With r2SCAN, we obtain for ordered Hf0.5Ti0.5Nb4 (Cmmm) a mean nearest-neighbour (NN) distance of hafnium for a coordination number of 8 of 2.912 Å. Calculations on Al3HfIr3Mg3Zr2 (Imm2) with HSE06 yield a mean nearest-neighbour (NN) distance of hafnium for a coordination number of 8 of 2.767 Å.